{"formula": "Ti2Ag", "sg": "I4/mmm", "case": "Cu_Ag, 1/9 substitution", "xc": "SG4", "electronic density of states near the Fermi level (within about 0.4 eV) [states/eV per atom]": 0.816}
{"formula": "Y8Zn2In", "sg": "C2/m", "xc": "PET-MAD-S 1.6 (machine-learned potential)", "Voigt–Reuss–Hill shear modulus [GPa]": 28.08, "VRH-averaged elastic modulus E [GPa]": 70.50, "Poisson's ratio (Voigt–Reuss–Hill average)": 0.255, "polycrystalline longitudinal elastic wave velocity v_l [km s⁻¹]": 4.064, "polycrystalline shear wave velocity [km s⁻¹]": 2.329, "Debye temperature derived from elastic moduli [K]": 254.0}